Computed values

formula & symmetry & case & theory & remark & result \\
\hline
monoclinic HfO$_{2}$ & P2$_{1}$/c & Ta$_{\mathrm{Hf}}$-Mg$_{\mathrm{Hf}}$ pair, charge -1, atom: Ta with 7 O at 1.90 to 2.24 Å, part of the defect & r2SCAN ΔSCF & such values missed their lab check, which had only other elements; the frozen core may make Ta's shifts 10 to 20% too large & Ta 4f binding energy minus that of tantalum substituting for hafnium in charge state +1 -0.58 eV; initial-state term of ΔE$_{B}$(Ta 4f) (reference: Ta on the Hf site, defect charge +1) -0.61 eV; final-state contribution to the Ta 4f core-level shift relative to Ta on the Hf site in charge state +1 0.03 eV \\
ordered Hf$_{0.5}$Zr$_{0.5}$O$_{2}$ & Pc & Ta$_{\mathrm{Hf}}$-N$_{\mathrm{O}}$ pair, polar orthorhombic phase, Hf and Zr in alternate (001) planes, charge -2, on the O site with 2 Hf at 2.13 to 2.25 Å and 2 Zr at 2.13 to 2.26 Å, atom: Ta with 1 N at 1.98 Å and 5 O at 2.06 to 2.23 Å, part of the defect & HSE06 ΔSCF on r2SCAN geometries & such values missed their lab check, which had only other elements; the frozen core may make Ta's shifts 10 to 20% too large & Ta 4f binding energy minus that of tantalum substituting for hafnium in charge state +1 -3.37 eV \\